Simulation summary

r²SCAN (VASP) run on boron phosphide (BP) (F-43m), N substituting for P at the (111) coherent twin boundary, ortho-twin, in the 0 charge state (remark: not checked against measurements; no larger than its uncertainty) finished: change in the fault energy per 1% of sites (of the P sites, estimated for a dilute random solution) = 0.1 mJ/m²